DFT results

Crystal	Symmetry	Theory	Result
Fe4 Ga11 Zn1	P2/m	r²SCAN	nearest-neighbour bond length d(Fe–Ga) 2.33 Å; nearest-neighbour bond length d(Fe–Zn) 2.44 Å
Rh9 Sc2 W1	P4/mmm	r²SCAN	Rh–Rh nearest-neighbor distance 2.67 Å; nearest-neighbour bond length d(W–Rh) 2.67 Å; nearest-neighbour bond length d(Sc–Rh) 2.74 Å
Ag2 Al7 Yb3	R-3m	r²SCAN	nearest-neighbour bond length d(Ag–Al) 2.68 Å; Al–Al nearest-neighbor distance 2.71 Å; nearest-neighbour bond length d(Yb–Ag) 3.19 Å; nearest-neighbour bond length d(Yb–Al) 3.19 Å
Nb1 Rh1 Ti2	P4/mmm	r²SCAN	nearest-neighbour bond length d(Ti–Rh) 2.70 Å; nearest-neighbour bond length d(Ti–Nb) 2.80 Å
Y3Al4Sn2	P-62m	r²SCAN	Al–Al nearest-neighbor distance 2.76 Å; nearest-neighbour bond length d(Y–Al) 2.87 Å; nearest-neighbour bond length d(Al–Sn) 2.89 Å
C4H3N3O	Pna2_1	r²SCAN+rVV10	nearest-neighbour bond length d(H–N) 1.04 Å; nearest-neighbour bond length d(C–H) 1.08 Å; nearest-neighbour bond length d(C–N) 1.16 Å; nearest-neighbour bond length d(C–O) 1.26 Å; C–C nearest-neighbor distance 1.39 Å
Mg1 Ru4 Ta3	Pmmm	r²SCAN	nearest-neighbour bond length d(Ta–Ru) 2.64 Å; nearest-neighbour bond length d(Mg–Ru) 2.72 Å
Ca1 Cu1 In2	Cmcm	r²SCAN	nearest-neighbour bond length d(Cu–In) 2.70 Å; nearest-neighbour bond length d(Ca–Cu) 3.05 Å
Ge1 La4 Rh3	Pmm2	r²SCAN	nearest-neighbour bond length d(Rh–Ge) 2.64 Å; nearest-neighbour bond length d(La–Rh) 2.66 Å
Ce3CmZr4O14	R-3m	r²SCAN+U	nearest-neighbour bond length d(Zr–O) 2.09 Å; Cm–O nearest-neighbor distance 2.31 Å; nearest-neighbour bond length d(Ce–O) 2.33 Å
Ga8 Sr3 Zn3	C2/m	r²SCAN	nearest-neighbour bond length d(Zn–Ga) 2.61 Å; Ga–Ga nearest-neighbor distance 2.65 Å; nearest-neighbour bond length d(Sr–Ga) 3.21 Å
As4 Hf2 Ni1 Pd3 Zr1	Pm	r²SCAN	nearest-neighbour bond length d(Ni–As) 2.36 Å; nearest-neighbour bond length d(Pd–As) 2.48 Å; nearest-neighbour bond length d(Hf–As) 2.66 Å; nearest-neighbour bond length d(Zr–As) 2.77 Å
Mo8 Nb3 Ta1	Immm	r²SCAN	Mo–Mo nearest-neighbor distance 2.73 Å; nearest-neighbour bond length d(Nb–Mo) 2.79 Å; nearest-neighbour bond length d(Ta–Mo) 2.79 Å
Ag1 Mg3 Sn4 Sr2	P-4m2	r²SCAN	nearest-neighbour bond length d(Mg–Sn) 2.76 Å; nearest-neighbour bond length d(Ag–Sn) 2.88 Å; nearest-neighbour bond length d(Sr–Sn) 3.56 Å
Ge1 In1 Pt2 Sr1	P2_1/m	r²SCAN	nearest-neighbour bond length d(Pt–Ge) 2.46 Å; nearest-neighbour bond length d(Pt–In) 2.76 Å; nearest-neighbour bond length d(Sr–Pt) 3.15 Å
Ag2 Ga1 Mg1	Fm-3m	r²SCAN	nearest-neighbour bond length d(Ag–Ga) 2.80 Å; nearest-neighbour bond length d(Mg–Ag) 2.80 Å
As4 Ca3 Cu3 O16	C2	r²SCAN	nearest-neighbour bond length d(As–O) 1.65 Å; nearest-neighbour bond length d(Cu–O) 1.89 Å; nearest-neighbour bond length d(Ca–O) 2.26 Å
C2 Ge2 Ti3 V1	P3m1	r²SCAN	nearest-neighbour bond length d(V–C) 2.06 Å; nearest-neighbour bond length d(Ti–C) 2.11 Å; nearest-neighbour bond length d(V–Ge) 2.63 Å; nearest-neighbour bond length d(Ti–Ge) 2.72 Å
Al1 Cu2 Zr1	P6_3/mmc	r²SCAN	nearest-neighbour bond length d(Cu–Al) 2.53 Å; nearest-neighbour bond length d(Cu–Zr) 2.70 Å
Ag1 In4 Ti2	I4/mmm	r²SCAN	nearest-neighbour bond length d(Ag–In) 2.93 Å; nearest-neighbour bond length d(Ti–In) 2.93 Å
Cs2 H6 Si1	P-3m1	r²SCAN	nearest-neighbour bond length d(Si–H) 1.61 Å; nearest-neighbour bond length d(Cs–H) 2.97 Å
Au1 F8 H2 Rb1	C2/m	r²SCAN+rVV10	nearest-neighbour bond length d(H–F) 0.95 Å; nearest-neighbour bond length d(Au–F) 1.91 Å; nearest-neighbour bond length d(Rb–F) 2.86 Å
Ca4 S1 Se3	P2/c	r²SCAN+rVV10	nearest-neighbour bond length d(Ca–S) 2.88 Å; nearest-neighbour bond length d(Ca–Se) 2.91 Å
MnPd9Pt2	P4/mmm	r²SCAN	nearest-neighbour bond length d(Mn–Pd) 2.75 Å; Pd–Pd nearest-neighbor distance 2.75 Å; nearest-neighbour bond length d(Pd–Pt) 2.75 Å
Ba1 Bi2 Mg1 Sc1	I-4m2	r²SCAN+rVV10	nearest-neighbour bond length d(Mg–Bi) 2.96 Å; nearest-neighbour bond length d(Sc–Bi) 2.96 Å; nearest-neighbour bond length d(Ba–Bi) 3.78 Å
PtTeSe	P21/m	r²SCAN+rVV10	nearest-neighbour bond length d(Pt–Se) 2.54 Å; nearest-neighbour bond length d(Pt–Te) 2.65 Å
Bi3 H1 Sr5	I4/mcm	r²SCAN+rVV10	nearest-neighbour bond length d(Sr–H) 2.49 Å; nearest-neighbour bond length d(Sr–Bi) 3.27 Å
Al1 Cu1 Lu1	P-62m	r²SCAN	nearest-neighbour bond length d(Cu–Al) 2.56 Å; nearest-neighbour bond length d(Lu–Cu) 2.85 Å
β-beryllium chloride	-	r²SCAN	nearest-neighbour bond length d(Be–Cl) 2.02 Å
Fr2PuF6	P-3m1	r²SCAN	nearest-neighbour bond length d(Pu–F) 2.16 Å; nearest-neighbour bond length d(Fr–F) 3.14 Å
LiWPt6	P4/mmm	r²SCAN	Pt–Pt nearest-neighbor distance 2.73 Å; nearest-neighbour bond length d(W–Pt) 2.73 Å; nearest-neighbour bond length d(Li–Pt) 2.76 Å
trititanium pentoxide	Cmc2_1	r²SCAN+U	nearest-neighbour bond length d(Ti–O) 1.83 Å